DFT results

crystal & case & method & remark & (+4/+3) charge transition level above the VBM of amorphous In$_2$O$_3$ [eV] & (+3/+2) charge transition level above the VBM of amorphous In$_2$O$_3$ [eV] & (+2/+1) charge transition level above the VBM of amorphous In$_2$O$_3$ [eV] & (+2/-1) charge transition level above the VBM of amorphous In$_2$O$_3$ [eV] \\
\hline
N-on-O substitutional defect near the amorphous HfO$_2$/amorphous In$_2$O$_3$ heterointerface & 0.6 Å into the amorphous In2O3 from interface 1 & r²SCAN & one site in one model; one charge is only metastable; the glass itself may hold the carrier; includes a wider rearrangement of the stack; the same calculation in HSE06 missed its lab check & 1.42 & 1.15 & 1.65 & 1.42 \\